Within DFT (r2SCAN), BiBaK (F-43m) (remark: doubtful) is found to have a harmonic average of the effective mass of holes over crystal directions of 1.118 mₑ.

Within DFT (r2SCAN), GaAgGeSeS3 (P1) (remark: doubtful) is found to have a harmonic average of the effective mass of holes over crystal directions of 1.721 mₑ.

KNbS2 (P-6m2) was studied in DFT-PBEsol, where its harmonic average of the effective mass of holes over crystal directions equals 0.494 mₑ, its G_Hill equals 49.31 GPa, its Young's modulus (Voigt–Reuss–Hill average) equals 122.1 GPa, its single-crystal elastic constant C11 equals 147.5 GPa and its single-crystal elastic constant C12 equals 50.99 GPa.

Within HSE06+D3(BJ), Al3Ga3Te2SeS3 (P31m) is found to have a harmonic average of the effective mass of holes over crystal directions of 0.474 mₑ, a G_Hill of 20.94 GPa, a Young's modulus (Voigt–Reuss–Hill average) of 52.59 GPa, a maximum phonon frequency at Γ (simulation cell) of 427.0 cm⁻¹, a ΔH_mix relative to GaAlTeS (P3m1) and GaAlSeS (P3m1) of -1.235 meV/atom and a polycrystalline Poisson's ratio ν (Hill average) of 0.256.

Within LAK, BeCd2SSe2 (P3m1) is found to have a harmonic average of the effective mass of holes over crystal directions of 0.425 mₑ.

Zn5HgS4Te2 (R3) was studied in MS0, where its harmonic average of the effective mass of holes over crystal directions equals 0.317 mₑ.

Sc2ZnO4 (R3m) was studied in DFT-PBEsol, where its harmonic average of the effective mass of holes over crystal directions equals 1.032 mₑ, its G_Hill equals 57.82 GPa, its Young's modulus (Voigt–Reuss–Hill average) equals 155.1 GPa, its single-crystal elastic constant C11 equals 265.4 GPa and its single-crystal elastic constant C12 equals 161.5 GPa.

Ba2TlKBr6 (R3) was studied in r²SCAN+rVV10, where its harmonic average of the effective mass of holes over crystal directions equals 5.381 mₑ.

Within MS2, Ga3Al2BAs6 (P3m1) is found to have a harmonic average of the effective mass of holes over crystal directions of 0.172 mₑ.

Cu2BrI (P42cm) was studied in DFT (LDA), where its harmonic average of the effective mass of holes over crystal directions equals 0.583 mₑ.

Within MS1, Ag2SrSe2 (P-3m1) is found to have a harmonic average of the effective mass of holes over crystal directions of 0.283 mₑ.

LuFrTe2 (P63/mmc) was studied in r²SCAN+D3(BJ), where its harmonic average of the effective mass of holes over crystal directions equals 0.406 mₑ.

Within PBEsol+U, Zn3AsI3 (Pm) is found to have a harmonic average of the effective mass of holes over crystal directions of 0.309 mₑ.

Cd3ZnMg2Se4Te2 (P1) was studied in vdW-DF-cx (remark: doubtful), where its harmonic average of the effective mass of holes over crystal directions equals 0.291 mₑ.

Within r²SCAN+SOC, NaYIn2Cl6 (R3) (remark: doubtful) is found to have a harmonic average of the effective mass of holes over crystal directions of 2.085 mₑ.

LuRb3Cl6 (R-3) was studied in DFT (r2SCAN) (remark: doubtful: two programs disagree under PBEsol), where its harmonic average of the effective mass of holes over crystal directions equals 5.254 mₑ.